Simulation summary

a-InGaZnO (In:Ga:Zn = 2:2:1), O atom (bonded to 3 Ga; 3.47 Å from the defect) at interstitial H (charge -1; as a hydroxyl; nearest metals Ga at 2.7 Å, In at 2.7 Å, In at 2.8 Å, In at 2.9 Å and In at 3.1 Å)
functional: r²SCAN
remark: such values missed their lab check; a learned potential made the glass; metals trap two of the electrons, and in HSE06 such forms are almost never as stable as charge +1
¹⁷O quadrupole coupling C_Q (eQV_zz/h): 3.59 MHz
asymmetry parameter η of the electric field gradient tensor: 0.68

the reaction CH2CH(CH2)O* → CH2CHCH2* + O* on Ir(111)
functional: optB88-vdW//rev-vdW-DF2
remark: the same calculation in rev-vdW-DF2 missed its lab check
activation energy (Ea) relative to the adsorbed reactant state: 1.10 eV

a-InGaZnO (In:Ga:Zn = 1:3:6), O atom (neighbours Ga at 1.85 Å (which has 4 O), Zn at 1.89 Å (4 O), Zn at 1.94 Å (4 O)), defect-free quenched configuration #3, spectral broadening 1 eV, measured ZnO peak used as the energy calibration standard
functional: r2SCAN with a full core hole
remark: such values missed their lab check; a learned potential made the glass
E_onset (O K-edge, σ = 0.25 Mb): 532.18 eV
spectral centroid Ec of the oxygen K-edge absorption in the range 528 to 548 eV: 538.87 eV
O K-edge NEXAFS peak position (1st of 4): 534.8 eV
energy of the 2nd of 4 peaks in the O K-edge XANES: 538.1 eV
oxygen K-edge NEXAFS peak position (3rd peak out of 4): 541.5 eV
location of the 4th of 4 maxima in the O K-edge absorption cross-section: 546.3 eV

chlorinated monoclinic HfO2(-111) surface with 2.3 terminal and 6.9 bridging Cl atoms per nm², reaction Cl* + MoOCl4 → MoOCl5* (bound by one of its O in the place of that Cl), in-plane cell area 1.31 nm²
functional: r2SCAN+rVV10
remark: this method missed its lab check on barriers; includes the strain of a crowded layer
surface reaction barrier starting from the adsorbed state: 0.90 eV
transition-state level, with the zero of energy at the separated reactants: 0.28 eV

loss of Br⁻ from the loosely bound NH2Br⁻ complex to give NH2 in the gas phase
functional: ωB97M-V//ωB97X-D3(BJ)
remark: not checked against measurements
energy of dissociation at 0 K: 0.40 eV

a-InGaZnO4 containing one excess H2O as molecular water or two hydroxyls, Fermi level at the conduction band minimum, against water vapour
functional: HISS
remark: a learned potential made the glass; not checked against measurements, and a related check on crystals missed; without dispersion
standard deviation over sites beside voids of the formation energy (charge 0, as two hydroxyls): 0.38 eV
standard deviation over sites beside voids of the formation energy (charge 0, as a whole molecule): 0.25 eV

reaction MoCp(CO)2(NO)* + H* → Mo(CO)2(NO)* + CpH* on Mo(321)
functional: harmonic transition-state theory on r2SCAN+rVV10//rev-vdW-DF2
remark: the same calculation in rev-vdW-DF2 missed its lab check on barriers; only an estimate, as no saddle converged; further bonds break past the saddle
log10(kf/s⁻¹) at 200 °C, per site at unit coverages: 0.3
log10(kf/s⁻¹) at 300 °C, per site at unit coverages: 2.7
log10(kf/s⁻¹) at 400 °C, per site at unit coverages: 4.3
log10 of the reverse rate coefficient in s⁻¹ per surface site at 300 °C, for unit coverages of the reacting species: 4.6

clean RuAl(110), surface Ru atom (bonded to H, 6 Al and 4 Ru; level with the adsorbate-free surface's top heavy atom; one of 2 alike) beside reacted SiH3Cl (split into SiH (on Ru), 2 × H (on Ru) and Cl (on Al and Ru)), 1.00 nm⁻² coverage
functional: RPBE ΔSCF on r2SCAN+rVV10 geometries
remark: its lab check passed, but had no case like this; its calibration, in a metal, may not carry over; other products may be lower
Ru 3d5/2 BE (vs. EF, one-point calibration to experiment): 278.65 eV

Al adatom on the Al termination of C2/m-CuAl(110), ideal truncation of the bulk, most favorable termination, lattice angle β = 125°
functional: r2SCAN + transition-state theory with r2SCAN vibrations
remark: this method missed its lab check on pure metals' adatoms; this ideal face wouldn't be stable in equilibrium; the path runs obliquely to this direction
base-10 logarithm of the defect diffusion coefficient (cm²/s) across [1-10] at 300 °C: -6.5

a-Al2O3 (7.2 F/nm²), surface O atom (bonded to 3 Al; 3.7 Å below the adsorbate-free surface's top heavy atom) beside intact adsorbed AlEt3, 0.90 nm⁻² coverage
functional: r2SCAN on r2SCAN+rVV10 geometries
remark: one small patch, and a learned potential made the glass; the surface is metastable, as it has a lower form; partly dissociated, with a bond stretched by over 18%; a bond of the surface opens
ground-state Bader charge of O: -1.66 e
net Bader charge of the core-ionized oxygen atom, core-hole charge included: -0.95 e

COOH on Ru(0001) in the presence of preadsorbed EtCp (1.9 ligands/nm²), slab cell with a surface area of 1.59 nm²
functional: rev-vdW-DF2
d(O_ads–Ru_surf), shortest: 2.19 angstrom
d(C_ads–Ru_surf), shortest: 2.02 angstrom
longest intra-adsorbate O-C bond length: 1.36 angstrom
O–H bond distance in the adsorbate: 0.98 angstrom

O-deficient site (V_O) with 2 H added, close to the a-HfO2/a-InGaZnO4 interface, in the amorphous HfO2, 0.0 Å away from interface 1
functional: HSE
remark: one site in one model; the passivant doesn't stay bonded at the defect; the defect moves or rebonds away from this site
net spin polarization N↑ − N↓ in charge state +3: 1 Bohr magnetons
max. Hirshfeld spin per atom (In, q = +3): 0.41 Bohr magnetons